DFT results

rocksalt ScN, (001)-plane biaxial strain: +1%; SevenNet-l3i5 (machine-learned potential); strain energy per atom: 2.865 meV atom⁻¹; average in-plane stress (tensile positive): 3.902 GPa
GeSiO4 in Cmmm, -1.5% biaxial strain in the (001) plane; rigid-ion Morse (force field); strain energy per atom: 6.305 meV atom⁻¹; average in-plane stress (tensile positive): -7.830 GPa
HfZr2O6 in C2, -2.4% uniaxial strain along [100]; PET-OMat-S (machine-learned potential); strain energy per atom: 1.194 meV atom⁻¹; uniaxial stress (+ tensile, − compressive): -0.596 GPa
ZnHgTe2 in No. 115, -2.25% [110] uniaxial strain, lateral dimensions fixed; PBE+D4; strain energy per atom: 2.920 meV atom⁻¹; uniaxial stress (+ tensile, − compressive): -1.329 GPa
NbTaK2O6 in No. 225, (001)-plane biaxial strain: -1.6%; PET-OMat-S (machine-learned potential); strain energy per atom: 9.607 meV atom⁻¹; average in-plane stress (tensile positive): -7.573 GPa
tetragonal SiS2 in I-42d, -3% uniaxial strain along [100]; PBE; strain energy per atom: 2.048 meV atom⁻¹; uniaxial stress (+ tensile, − compressive): -0.953 GPa
Sn3GeO8 in No. 121, (001)-plane biaxial strain: +2.4%; PET-MAD-S 1.6 (machine-learned potential); strain energy per atom: 16.98 meV atom⁻¹; average in-plane stress (tensile positive): 10.07 GPa
Zn3HgS2Te2 in No. 156, (0001)-plane biaxial strain: -0.5%; Stillinger-Weber (force field); strain energy per atom: 0.655 meV atom⁻¹; average in-plane stress (tensile positive): -0.824 GPa
Lu2Y2La2O9 in No. 156, uniaxial strain ∥ [0001]: +1.2%; MACE-MPA-0 (machine-learned potential); strain energy per atom: 0.753 meV atom⁻¹; uniaxial stress (+ tensile, − compressive): 1.418 GPa
1T-HfS2 in P-3m1, +2% uniaxial strain along [11-20], other dimensions held; PBE+D3(BJ); strain energy per atom: 3.626 meV atom⁻¹; uniaxial stress (+ tensile, − compressive): 2.778 GPa
Cd6S3Se2Te in No. 8, uniaxial strain ∥ [100]: -1%; PET-OMat-S (machine-learned potential); strain energy per atom: 0.431 meV atom⁻¹; uniaxial stress (+ tensile, − compressive): -0.464 GPa
Ga2AsBi in P3m1, +2% uniaxial strain along [1-100], other dimensions held; SevenNet-0 (machine-learned potential); strain energy per atom: 1.896 meV atom⁻¹; uniaxial stress (+ tensile, − compressive): 1.069 GPa
RhCu3Al8 in C2, -1.2% biaxial strain in the (001) plane; MACE-MPA-0 (machine-learned potential); strain energy per atom: 2.349 meV atom⁻¹; average in-plane stress (tensile positive): -2.096 GPa
Sc4In2GaAlN8 in Cm, +3% uniaxial strain along [010]; MACE-MPA-0+D3(BJ) (machine-learned potential); strain energy per atom: 9.650 meV atom⁻¹; uniaxial stress (+ tensile, − compressive): 9.122 GPa
A15 GaV3, shear strain of +3.38% between the [110] and [001] directions; CHGNet 0.3.0 (machine-learned potential); strain energy per atom: 1.394 meV atom⁻¹; shearing stress: 1.064 GPa
SnGe3O8 in Pmmm, +1.5% biaxial strain in the (001) plane; rigid-ion Morse (force field); strain energy per atom: 8.735 meV atom⁻¹; average in-plane stress (tensile positive): 9.040 GPa
β-SnS in Cmcm, -0.5% biaxial strain in the (100) plane; PBE; strain energy per atom: 0.340 meV atom⁻¹; average in-plane stress (tensile positive): -0.260 GPa
LaB2 in No. 191, (11-20)-plane biaxial strain: +3%; PET-MAD-S 1.6 (machine-learned potential); strain energy per atom: 17.52 meV atom⁻¹; average in-plane stress (tensile positive): 5.924 GPa
TiMo3Al2C2 in P3m1, +1% uniaxial strain along [0001]; MACE-MPA-0 (machine-learned potential); strain energy per atom: 1.062 meV atom⁻¹; uniaxial stress (+ tensile, − compressive): 2.584 GPa
Ti2SiTe6 in No. 12, (001)-plane biaxial strain: +2%; rev-vdW-DF2 (remark: doubtful); strain energy per atom: 6.465 meV atom⁻¹
Pb3CaI8, atomically thin sheet, in-plane strain: +3%, biaxial; PET-MAD-S 1.6 (machine-learned potential); strain energy per atom: 6.448 meV atom⁻¹; mean in-plane 2D stress (positive = tensile): 0.529 N/m
SnGeSi2O8 in C2, -1.2% biaxial strain in the (100) plane; PBE; strain energy per atom: 0.924 meV atom⁻¹; average in-plane stress (tensile positive): -0.480 GPa
VCrO4 in No. 65, -3% [001] uniaxial strain, lateral dimensions fixed; SevenNet-l3i5 (machine-learned potential); strain energy per atom: 10.87 meV atom⁻¹; uniaxial stress (+ tensile, − compressive): -11.88 GPa
MgSr2B2O6 in No. 12, (010)-plane biaxial strain: -1.5%; PBE; strain energy per atom: 3.799 meV atom⁻¹; average in-plane stress (tensile positive): -3.236 GPa